Calculated properties

With DFT (r2SCAN), we obtain for an antimony atom occupying a bismuth lattice site (Sb_Bi) (site 2 of 2) in Bi₂IrLiO₆ (R3, no. 146) (substitution level 1/6) a density of states within about 0.4 eV of the Fermi energy of 0.393 states/eV per atom. Calculations on an antimony atom occupying a germanium lattice site (Sb_Ge) in Co₂GeMn (Fm3̄m, no. 225) (substitution level 1/8) with DFT (PBEsol) yield a density of states within about 0.4 eV of the Fermi energy of 0.405 states/eV per atom, a spin polarisation near the Fermi level of 53.59 %, a net spin magnetic moment per cell of 41 Bohr magnetons and a highest spin magnetic moment among all atomic sites of 3.073 Bohr magnetons. With hybrid DFT (HSE06), we obtain for a platinum atom occupying a copper lattice site (Pt_Cu) in Au₂CoCuSn₄ (P2/m, no. 10) (substitution level 1/4) a density of states within about 0.4 eV of the Fermi energy of 0.344 states/eV per atom. Calculations on a neutral tantalum-on-tungsten antisite (Ta_W) (site 2 of 2) in S₈SnTaW₂ (P3m1, no. 156) (cell size N_atoms = 36) with r2SCAN+rVV10 yield a density of states within about 0.4 eV of the Fermi energy of 0.280 states/eV per atom. Calculations on a gallium atom occupying a platinum lattice site (Ga_Pt) in BLa₂PdPt₆ (R3̄m, no. 166) (substitution level 1/24) with DFT (r2SCAN) yield a density of states within about 0.4 eV of the Fermi energy of 0.440 states/eV per atom. With DFT (LDA), we obtain for an iron atom occupying a palladium lattice site (Fe_Pd) in Pd₂Pt₅Zn (Pbam, no. 55) (substitution level 1/8) a density of states within about 0.4 eV of the Fermi energy of 1.054 states/eV per atom, a spin polarisation near the Fermi level of -0.88 %, a net spin magnetic moment per cell of 4.531 Bohr magnetons and a highest spin magnetic moment among all atomic sites of 3.125 Bohr magnetons. With DFT (PBEsol), we obtain for Li substituting for Nb in Nb3Rh (Pm-3n) (1 in 24) a density of states within about 0.4 eV of the Fermi energy of 0.862 states/eV per atom. Calculations on MnRu₇Si₄ (Cc, no. 9) (two solute atoms far from each other) with DFT (r2SCAN) yield a density of states within about 0.4 eV of the Fermi energy of 0.657 states/eV per atom, a spin polarisation near the Fermi level of -1.14 %, a net spin magnetic moment per cell of 6.399 Bohr magnetons and a highest spin magnetic moment among all atomic sites of 3.264 Bohr magnetons. With optB86b-vdW, we obtain for Cu₆In₂SbSn (Pmm2, no. 25) a density of states within about 0.4 eV of the Fermi energy of 0.311 states/eV per atom. With DFT (PBEsol), we obtain for Cu₂HfSi₄Ti (P4mm, no. 99) a density of states within about 0.4 eV of the Fermi energy of 0.391 states/eV per atom. With vdW-DF3-opt1, we obtain for C substituting for N (site 1 of 2) in Zr4N3 (P-1) (1 in 12) a density of states within about 0.4 eV of the Fermi energy of 0.376 states/eV per atom. With DFT (r2SCAN), we obtain for a neutral Al vacancy in Sc3CoAl3Sn2 (P31m) (27-atom cell) a density of states within about 0.4 eV of the Fermi energy of 0.384 states/eV per atom. Calculations on the neutral rhodium vacancy (V_Rh) (site 2 of 4) in kingstonite (Rh₃S₄) (cell size N_atoms = 42) with DFT (r2SCAN) yield a density of states within about 0.4 eV of the Fermi energy of 0.355 states/eV per atom. With HSE12s, we obtain for B₂CuRh₅Sc₂ (P4/mbm, no. 127) a density of states within about 0.4 eV of the Fermi energy of 0.348 states/eV per atom. With DFT (PBEsol), we obtain for neutral hydrogen at an interstitial site (Hᵢ) in NbPt₂Ru (P4/mmm, no. 123) (cell size N_atoms = 32) a density of states within about 0.4 eV of the Fermi energy of 0.568 states/eV per atom. With hybrid DFT (HSE06), we obtain for CaMgAg4Au (I-4m2) a density of states within about 0.4 eV of the Fermi energy of 0.331 states/eV per atom and a mixing energy relative to CaMgAg₅ and CaMgAu₅ in the I4̄m2 structure of -0.433 meV/atom. Calculations on Co₅MnNi₄ (Pmmm, no. 47) with DFT (PBEsol) (remark: doubtful) yield a density of states within about 0.4 eV of the Fermi energy of 1.311 states/eV per atom, a spin polarisation near the Fermi level of -46.77 %, an arithmetic mean of the Voigt and Reuss shear moduli of 131.0 GPa, an E_VRH of 330.8 GPa, a highest spin magnetic moment among all atomic sites of 1.699 Bohr magnetons and a Poisson's ratio (Voigt–Reuss–Hill average) of 0.262. With hybrid DFT (HSE06), we obtain for neutral nitrogen at an interstitial site (Nᵢ) in Sn₄V₆Zr (C2/m, no. 12) (cell size N_atoms = 33) a density of states within about 0.4 eV of the Fermi energy of 0.411 states/eV per atom. With TM, we obtain for AgAuBi₂Sr₂ (P4̄m2, no. 115) a density of states within about 0.4 eV of the Fermi energy of 0.130 states/eV per atom and a mixing energy relative to SrAuBi and SrAgBi in the F4̄3m structure of 2.145 meV/atom. Calculations on an arsenic atom occupying a germanium lattice site (As_Ge) (site 1 of 3) in Ge₇Rh₅ (I4mm, no. 107) (substitution level 1/21) with r2SCAN+SOC yield a density of states within about 0.4 eV of the Fermi energy of 0.363 states/eV per atom. With DFT (r2SCAN), we obtain for a zinc atom occupying a gold lattice site (Zn_Au) (site 2 of 2) in Au₄Ca₅In (P4/mmm, no. 123) (substitution level 1/16) (remark: doubtful) a density of states within about 0.4 eV of the Fermi energy of 0.525 states/eV per atom. With mBEEF, we obtain for a neutral fluorine self-interstitial (Fᵢ) in CuF₆PdTl₂ (I4/mmm, no. 139) (cell size N_atoms = 30) (remark: doubtful: the average over energy may be far from the value at the Fermi level itself, and can even change the other way) a density of states within about 0.4 eV of the Fermi energy of 0.283 states/eV per atom. Calculations on a vanadium atom occupying a zirconium lattice site in NiSi₄Ti₂Zr (Pm, no. 6) (substitution level 1/4) with DFT (PBEsol) (remark: doubtful: the average over energy may be far from the value at the Fermi level itself, and can even change the other way) yield a density of states within about 0.4 eV of the Fermi energy of 0.557 states/eV per atom. Calculations on a neutral arsenic self-interstitial (Asᵢ) in AsPSb₂Sc₄ (P2/m, no. 10) (cell size N_atoms = 32) with DFT (PBEsol) yield a density of states within about 0.4 eV of the Fermi energy of 0.336 states/eV per atom. With hybrid DFT (HSE06), we obtain for K substituting for Ba in Ba2CuN2 (I4/mmm) (1 in 10) a density of states within about 0.4 eV of the Fermi energy of 0.475 states/eV per atom. Calculations on a neutral Ge-on-Bi antisite in Ge2BiGaTe5 (R3m) (36-atom cell) with HSE03 (remark: doubtful) yield a density of states within about 0.4 eV of the Fermi energy of 0.262 states/eV per atom. Calculations on NbV₂ (Fd3̄m, no. 227) with optB88-vdW yield a density of states within about 0.4 eV of the Fermi energy of 1.291 states/eV per atom. Calculations on a nickel atom occupying a platinum lattice site (Ni_Pt) in Mg₅PtRh₂ (Pbam, no. 55) (substitution level 1/4) with DFT (PBEsol) yield a density of states within about 0.4 eV of the Fermi energy of 0.404 states/eV per atom. With DFT (r2SCAN), we obtain for In₃RuY₂ (P6₃/mmc, no. 194) a density of states within about 0.4 eV of the Fermi energy of 0.525 states/eV per atom. With DFT (PBEsol), we obtain for Ag₂Ca₃Mg (P4/mmm, no. 123) a density of states within about 0.4 eV of the Fermi energy of 0.734 states/eV per atom. Calculations on Ir substituting for Si in Ni3Si (Pm-3m) (1 in 8) with DFT (PBEsol) yield a density of states within about 0.4 eV of the Fermi energy of 0.889 states/eV per atom. Calculations on the neutral carbon vacancy (V_C) (site 3 of 3) in C₅Hf₃Ti₂ (Immm, no. 71) (cell size N_atoms = 30) with MVS yield a density of states within about 0.4 eV of the Fermi energy of 0.154 states/eV per atom.